DFT results

compound, space group, system, functional, average volume per atom [A^3/atom]
ordered PbZr₀.₅Ti₀.₅O₃, "R3m, rhombohedral", -, PET-MAD-S 1.6 (machine-learned potential), 13.5
MnCoNi₂, "Pmmm, orthorhombic", -, PET-OMat-S (machine-learned potential), 11.4
ordered Si₁.₅Ge₀.₅C, "I4̄m2, tetragonal", -1.5% biaxial strain in the (001) plane, DFT-LDA, 12.7
ordered W₀.₇₅Mo₀.₂₅S₀.₂₅Se₁.₇₅, "P3m1, trigonal", -, PBE+D3(BJ), 19.5
HgPb3STe3, Pmm2, -, DFT (PBEsol), 31.2
LiInTe₂, "Imma, orthorhombic", -, DFT (PBEsol), 26.2
W2MoGeSi5, Cm, -1% uniaxial strain along [010], SevenNet-l3i5 (machine-learned potential), 13.9
BiNiSe₃, "C2/m, monoclinic", at 4.5 GPa, DFT-LDA, 20.6